Simulation summary

- reaction Zn(N(CH3)2)(C2H5)* → Zn(N(CH3)2)* + C2H5* on Mo(110): rev-vdW-DF2 (remark: this method missed its lab check) activation energy from the adsorbed reactant 0.31 eV, E_TS relative to the gas-phase reactant -2.36 eV
- dissociation of adsorbed NH2N into adsorbed NH2 and N on Ru(10-11): r2SCAN+rVV10//rev-vdW-DF2 (remark: the same calculation in rev-vdW-DF2 missed its lab check) activation energy from the adsorbed reactant 0.57 eV